InSbS (No. 12) / r²SCAN+rVV10 / single-axis rms displacement u_rms (In, 0 K) 0.044 Å / single-axis rms displacement u_rms (Sb, 0 K) 0.044 Å / single-axis rms displacement u_rms (S, 0 K) 0.056 Å
CsTbS2 (No. 166) / r²SCAN+rVV10 / single-axis rms displacement u_rms (Cs, 0 K) 0.046 Å / single-axis rms displacement u_rms (Tb, 0 K) 0.035 Å / single-axis rms displacement u_rms (S, 0 K) 0.052 Å
LiInF4 (No. 60) / r2SCAN / single-axis rms displacement u_rms (Li, 0 K) 0.085 Å / single-axis rms displacement u_rms (In, 0 K) 0.035 Å / single-axis rms displacement u_rms (F, 0 K) 0.063 Å
Na2CrH2F8 (No. 12) / r²SCAN+U / single-axis rms displacement u_rms (Na, 0 K) 0.069 Å / single-axis rms displacement u_rms (Cr, 0 K) 0.042 Å / single-axis rms displacement u_rms (H, 0 K) 0.136 Å / single-axis rms displacement u_rms (F, 0 K) 0.069 Å
KZn(CO3)F (No. 188) / r2SCAN / single-axis rms displacement u_rms (K, 0 K) 0.060 Å / single-axis rms displacement u_rms (Zn, 0 K) 0.044 Å / single-axis rms displacement u_rms (C, 0 K) 0.052 Å / single-axis rms displacement u_rms (O, 0 K) 0.063 Å / single-axis rms displacement u_rms (F, 0 K) 0.075 Å
CrO2F2 (chromium difluoride dioxide) (No. 14) / r²SCAN+rVV10 / single-axis rms displacement u_rms (Cr, 0 K) 0.047 Å / single-axis rms displacement u_rms (O, 0 K) 0.072 Å / single-axis rms displacement u_rms (F, 0 K) 0.065 Å
MnInGaF6 (No. 149) / r²SCAN+U / single-axis rms displacement u_rms (Mn, 0 K) 0.052 Å / single-axis rms displacement u_rms (In, 0 K) 0.057 Å / single-axis rms displacement u_rms (Ga, 0 K) 0.046 Å / single-axis rms displacement u_rms (F, 0 K) 0.072 Å
CoU2S5 (No. 15) / r2SCAN / single-axis rms displacement u_rms (Co, 0 K) 0.050 Å / single-axis rms displacement u_rms (U, 0 K) 0.032 Å / single-axis rms displacement u_rms (S, 0 K) 0.052 Å
Y2CoMnO6 (No. 14) / r²SCAN+U / single-axis rms displacement u_rms (Y, 0 K) 0.035 Å / single-axis rms displacement u_rms (Co, 0 K) 0.038 Å / single-axis rms displacement u_rms (Mn, 0 K) 0.034 Å / single-axis rms displacement u_rms (O, 0 K) 0.054 Å
SrRhRuO6 (No. 149) / r2SCAN / single-axis rms displacement u_rms (Sr, 0 K) 0.043 Å / single-axis rms displacement u_rms (Rh, 0 K) 0.033 Å / single-axis rms displacement u_rms (Ru, 0 K) 0.033 Å / single-axis rms displacement u_rms (O, 0 K) 0.058 Å
YInTeSe (No. 160) / r²SCAN+rVV10 / single-axis rms displacement u_rms (Y, 0 K) 0.043 Å / single-axis rms displacement u_rms (In, 0 K) 0.055 Å / single-axis rms displacement u_rms (Te, 0 K) 0.041 Å / single-axis rms displacement u_rms (Se, 0 K) 0.046 Å
Cs2AgPbF6 (No. 225) / r2SCAN / single-axis rms displacement u_rms (Cs, 0 K) 0.049 Å / single-axis rms displacement u_rms (Ag, 0 K) 0.040 Å / single-axis rms displacement u_rms (Pb, 0 K) 0.035 Å / single-axis rms displacement u_rms (F, 0 K) 0.082 Å
Sr3CaSe4 (No. 65) / r²SCAN+rVV10 / single-axis rms displacement u_rms (Sr, 0 K) 0.043 Å / single-axis rms displacement u_rms (Ca, 0 K) 0.054 Å / single-axis rms displacement u_rms (Se, 0 K) 0.044 Å
BaAg2ZnF8 (No. 2) / r2SCAN / single-axis rms displacement u_rms (Ag, 0 K) 0.042 Å / single-axis rms displacement u_rms (Ba, 0 K) 0.040 Å / single-axis rms displacement u_rms (Zn, 0 K) 0.044 Å / single-axis rms displacement u_rms (F, 0 K) 0.069 Å
AuGaCr4S8 (No. 216) / r2SCAN / single-axis rms displacement u_rms (Au, 0 K) 0.040 Å / single-axis rms displacement u_rms (Ga, 0 K) 0.041 Å / single-axis rms displacement u_rms (Cr, 0 K) 0.042 Å / single-axis rms displacement u_rms (S, 0 K) 0.047 Å
YCuS2 (No. 62) / r2SCAN / single-axis rms displacement u_rms (Y, 0 K) 0.041 Å / single-axis rms displacement u_rms (Cu, 0 K) 0.056 Å / single-axis rms displacement u_rms (S, 0 K) 0.051 Å